Simulation summary

Formula; Symmetry; Case; Method; Remark; Result
cubic ZrTaF6; Fm-3m, No. 225; -; DFT-PBEsol; -; density of states within about 0.4 eV of the Fermi energy 0.734 states/eV per atom
orthorhombic HfPbO4; Cmmm, No. 65; -; DFT (LDA); -; mean atomic volume 12.9 Å³ per atom
rhombohedral Ba2OTe; R-3m, No. 166; -; DFT-r2SCAN; doubtful: it includes the strain energy of another functional's geometry; formation energy from the elements -2.24 eV atom⁻¹
Pb3STe2; I4/mmm; -1.6% biaxial strain in the (001) plane; DFT-r2SCAN; -; mean atomic volume 31.4 Å³ per atom
MoReS4; -; atomically thin sheet, -1.2% biaxial strain in its plane; DFT-PBE; -; "mean nearest-neighbour distance 2.394 Å; thickness d from the bottommost to the topmost atom 3.324 Å; shortest Mo–neighbor distance in the first coordination shell 2.408 Å; d_max from Mo to its first coordination shell 2.458 Å"
ScGe2TaO6; Fm-3m; -; DFT-r2SCAN; -; calculated minimum direct energy gap 1.966 eV
monoclinic TaNbO5; P2/m, No. 10; -2.4% biaxial strain in the (001) plane; DFT-PBEsol; -; "ΔE vs. the undeformed cell 4.792 meV/atom; ⟨σ∥⟩ (tension positive) -1.597 GPa"
Cs4CdPb3Br12; Im-3m; -; DFT (LDA); doubtful: it includes the strain energy of another functional's geometry; formation energy from the elements -1.49 eV atom⁻¹